Calculated properties

BiIn3Te2 [I4/mmm]; r²SCAN+rVV10; interband part of Im ε(ω) at a photon energy of 0.5 eV: 20; interband part of Im ε(ω) at a photon energy of 0.75 eV: 23; interband part of Im ε(ω) at a photon energy of 1 eV: 21; interband part of Im ε(ω) at a photon energy of 1.25 eV: 16; interband part of Im ε(ω) at a photon energy of 1.5 eV: 17; interband part of Im ε(ω) at a photon energy of 2 eV: 22
Ba2 N4 Ti1 Zr1 [P4mm, No. 99]; HSE; calculated band gap Eg: 1.92 eV
Mn1 Te2 Zr6 [P-62m, No. 189]; r²SCAN; principal component of the electric field gradient at the manganese site: 0.19 ×10²¹ V/m²; Mn-site field-gradient asymmetry parameter: 0.00; magnitude of the Mn quadrupole coupling constant: 1.48 MHz; position of the highest-frequency peak in the manganese NQR spectrum: 0.444 MHz; principal component of the electric field gradient at the tellurium site: -5.21 ×10²¹ V/m²; Te-site field-gradient asymmetry parameter: 0.00
Se4 Sn1 Tl2 U1 [P2/m, No. 10]; r²SCAN+rVV10 shifted to the HSE06 gap; index of refraction at 589 nm for light polarized 3° from the c-axis: 3.39; refractive index at 589 nm nearly normal to the bc plane: 3.50; index of refraction along b at a wavelength of 589 nm: 3.95
Ga1 In4 Mg4 [I4/mmm, No. 139]; r²SCAN; average Bader charge of Mg: 1.39 e; average Bader charge of In: -1.08 e; average Bader charge of Ga: -1.24 e
In3 Ru2 Y2 [C2/m, No. 12]; r²SCAN; Bader volume averaged over Y sites: 16.4 Å³; Bader volume averaged over Ru sites: 24.6 Å³; Bader volume averaged over In sites: 22.9 Å³
ScMgCd2 [Fm-3m]; r²SCAN; unscreened Drude ħω_p: 5.23 eV; energy of the lowest plasmon mode: 9.79 eV; localized surface plasmon resonance quality factor −ε1/ε2 at 633 nm: 0.06; solar absorptivity of the opaque material: 43 %; daylight transmission at 10 nm thickness: 36 %; ⟨ε2^inter⟩ (800–2500 nm): 24
Ca2 Pt1 [P-62m, No. 189]; r²SCAN; lightness in the CIE L*a*b* color space: 81; color coordinate a*: -4; b* (CIELAB color): 23; C*ab: 23